formula & space group & case & functional & largest single-site spin moment (m$_{max}$) [μB] \\
\hline
F$_{6}$MnNa$_{2}$ & P$\bar{3}$1m & ferromagnetic & PBEsol+U & 2.678 \\